MgZnO2:W (Pmc2₁, No. 26) with W substituting for 3.12% of the Mg (6.6×10²⁰ cm⁻³), ordered alloy, periodic neutral dopants, undoped r2SCAN lattice parameters, site sym. m, w/o SOC
functional: r2SCAN
remark: not checked against measurements; another form is close in energy, and other methods may prefer it
dopant-induced VB edge shift (host-core reference): -0.017 eV
band-unfolding weight of the VBM state: 93 %
W character at the top of the valence band: 0.1 %
exchange splitting of the valence band maximum (minority minus majority spin): 0.005 eV
energy shift of the bottom of the conduction band on doping, with the cores of the host atoms lined up: 0.113 eV
spectral weight PKm(k) of the conduction band edge state: 53 %

heavily titanium-doped GaN (P63mc, 6.25% of the gallium replaced, 2.7×10²¹ dopant atoms/cm³), neutral dopants repeated periodically, r2SCAN lattice constants of the undoped host, site symmetry m (Cs), SOC neglected
functional: HSE06 on r²SCAN geometries
remark: not checked against measurements; another form is close in energy, and other methods may prefer it
dopant-induced VB edge shift (host-core reference): -0.114 eV
band-unfolding weight of the VBM state: 88 %
Ti character at the top of the valence band: 0.9 %
exchange splitting of the valence band maximum (minority minus majority spin): 0.007 eV
energy shift of the bottom of the conduction band on doping, with the cores of the host atoms lined up: 0.102 eV
spectral weight PKm(k) of the conduction band edge state: 96 %

GaN (P63mc) with Zr on 2.78% of the Ga sites (1.2×10²¹ cm⁻³), periodic array of neutral dopants, at the undoped r2SCAN lattice, no spin-orbit coupling
functional: HSE06 on r²SCAN geometries
remark: not checked against measurements
dopant-induced VB edge shift (host-core reference): -0.078 eV
band-unfolding weight of the VBM state: 92 %
Zr character at the top of the valence band: 0.3 %
energy shift of the bottom of the conduction band on doping, with the cores of the host atoms lined up: -0.111 eV
spectral weight PKm(k) of the conduction band edge state: 98 %
fraction of the conduction band edge state on zirconium: 0.5 %

F-doped rutile GeO2 (P42/mnm) with 2.08% of the O sites substituted (1.5×10²¹ cm⁻³), periodic dopants in charge state q = 0, undoped lattice parameters from r2SCAN, w/o SOC
functional: LAK on r²SCAN geometries
remark: not checked against measurements
dopant-induced VB edge shift (host-core reference): -0.059 eV
band-unfolding weight of the VBM state: 98 %
F character at the top of the valence band: 0.2 %
energy shift of the bottom of the conduction band on doping, with the cores of the host atoms lined up: -0.126 eV
spectral weight PKm(k) of the conduction band edge state: 99 %
fraction of the conduction band edge state on fluorine: 0.6 %

α-Ga2O3:Nb (R-3c) with Nb_Ga on 6.25% of Ga sites, 2.6×10²¹ cm⁻³, periodic dopants in charge state q = 0, undoped lattice parameters from r2SCAN, w/o SOC
functional: LAK on r²SCAN geometries
remark: not checked against measurements
dopant-induced VB edge shift (host-core reference): -0.077 eV
band-unfolding weight of the VBM state: 94 %
Nb character at the top of the valence band: 0.3 %
exchange splitting of the valence band maximum (minority minus majority spin): 0.014 eV
energy shift of the bottom of the conduction band on doping, with the cores of the host atoms lined up: 0.225 eV
spectral weight PKm(k) of the conduction band edge state: 93 %

InAlP2 (P-4m2) doped with germanium to 3.4×10²⁰ cm⁻³ (3.12% of the aluminum sites), ordered alloy, periodically repeated neutral dopants, lattice constants fixed at the undoped r2SCAN values, no SOC
functional: TASK on r²SCAN geometries
remark: not checked against measurements
dopant-induced VB edge shift (host-core reference): -0.006 eV
band-unfolding weight of the VBM state: 100 %
Ge character at the top of the valence band: 0.2 %
exchange splitting of the valence band maximum (minority minus majority spin): 0.011 eV
energy shift of the bottom of the conduction band on doping, with the cores of the host atoms lined up: -0.010 eV
spectral weight PKm(k) of the conduction band edge state: 99 %

Pb-substituted InP (F-43m, 1.56% Pb occupancy on the In site, 3.1×10²⁰ cm⁻³), regular array of uncharged dopant atoms, r2SCAN+rVV10-optimized cell of the undoped host, spin-orbit effects omitted
functional: r2SCAN
remark: not checked against measurements
dopant-induced VB edge shift (host-core reference): -0.004 eV
band-unfolding weight of the VBM state: 100 %
Pb character at the top of the valence band: 0.3 %
exchange splitting of the valence band maximum (minority minus majority spin): 0.010 eV

Br-substituted ZnTe (F-43m, 3.12% Br occupancy on the Te site, 5.6×10²⁰ cm⁻³), regular array of uncharged dopant atoms, r2SCAN+rVV10-optimized cell of the undoped host, spin-orbit effects omitted
functional: LAK on r²SCAN geometries
remark: not checked against measurements
dopant-induced VB edge shift (host-core reference): -0.067 eV
band-unfolding weight of the VBM state: 97 %
Br character at the top of the valence band: 0.6 %
energy shift of the bottom of the conduction band on doping, with the cores of the host atoms lined up: -0.245 eV
spectral weight PKm(k) of the conduction band edge state: 64 %
fraction of the conduction band edge state on bromine: 3.7 %

cubic SrTiO3 (Pm-3m) with Ta/(Ta+Ti) = 12.5% (2.1×10²¹ cm⁻³), periodic dopants in charge state q = 0, undoped lattice parameters from r2SCAN, w/o SOC
functional: LAK on r²SCAN geometries
remark: not checked against measurements; forms that distort the whole host were lower
dopant-induced VB edge shift (host-core reference): -0.183 eV
band-unfolding weight of the VBM state: 99 %
Ta character at the top of the valence band: 0.0 %
energy shift of the bottom of the conduction band on doping, with the cores of the host atoms lined up: 0.078 eV
spectral weight PKm(k) of the conduction band edge state: 98 %
fraction of the conduction band edge state on tantalum: 8.9 %

4H-SiC:O (P63mc, [O] = 1.3×10²¹ cm⁻³, 2.78% of C sites), neutral dopant in a periodic supercell, quasi-cubic site with 4 Si neighbors, undoped r2SCAN lattice parameters, Cs site symmetry, without SOC
functional: HSE06 on r²SCAN geometries
remark: not checked against measurements; another form is close in energy, and other methods may prefer it
dopant-induced VB edge shift (host-core reference): -0.081 eV
band-unfolding weight of the VBM state: 91 %
O character at the top of the valence band: 1.0 %
energy shift of the bottom of the conduction band on doping, with the cores of the host atoms lined up: -0.010 eV
spectral weight PKm(k) of the conduction band edge state: 93 %
fraction of the conduction band edge state on oxygen: 1.1 %

indium-doped cubic ZnS (space group F-43m), 1.56% Zn-site substitution, 4.0×10²⁰ cm⁻³, periodic dopants in charge state q = 0, undoped lattice parameters from r2SCAN, w/o SOC
functional: LAK on r²SCAN geometries
remark: not checked against measurements
dopant-induced VB edge shift (host-core reference): 0.003 eV
band-unfolding weight of the VBM state: 99 %
In character at the top of the valence band: 0.2 %
exchange splitting of the valence band maximum (minority minus majority spin): 0.008 eV

α-Ga2O3 (R-3c) with Zr on 1.56% of the Ga sites (6.5×10²⁰ cm⁻³), periodic array of neutral dopants, at the undoped r2SCAN lattice, no spin-orbit coupling
functional: LAK on r²SCAN geometries
remark: not checked against measurements
dopant-induced VB edge shift (host-core reference): -0.029 eV
band-unfolding weight of the VBM state: 97 %
Zr character at the top of the valence band: 0.0 %
energy shift of the bottom of the conduction band on doping, with the cores of the host atoms lined up: 0.031 eV
spectral weight PKm(k) of the conduction band edge state: 98 %
fraction of the conduction band edge state on zirconium: 0.2 %